DFT results

| Formula | Space group | System | Functional | Result |
|---|---|---|---|---|
| NaMgBr2Cl(100) slab | Pnma, No. 62 | - | r2SCAN | specific surface energy 0.26 J m⁻² |
| InCrO3(0001) slab | R-3, No. 148 | - | r2SCAN | ionization potential 4.54 eV |
| Bi2O2(C2O4) | I-42m, No. 121 | - | HSE06 with spin-orbit coupling | overall uniaxial spin fraction at the valence band maximum in HSE06 50 %; valence-band-edge valley splitting calculated with HSE06 0.000 meV; Rashba character of the spin texture around the valence band maximum in HSE06 88 % |
| ScGe2SbTe6 | R3 | temperature: 300 | Boltzmann equation in PET-MAD, on a structure that the potential relaxed and DFT didn't | relative coherence contribution to the lattice thermal conductivity at 300 K (BTE, machine-learned potential) 2.00 %; four-phonon scattering fraction for heat-carrying phonons at 300 K (BTE, MLIP) 6.0 %; mean free path above which phonons carry half of the heat at 300 K (Boltzmann transport, machine-learned potential) 56.5 nm; lattice contribution to the a-axis thermal conductivity at 300 K (MLFF + BTE) 4.44 W/mK; bb component of the lattice thermal conductivity tensor at 300 K (BTE with MLIP force constants) 4.44 W/mK; κph ∥ c (300 K, BTE, ML potential) 0.66 W/mK |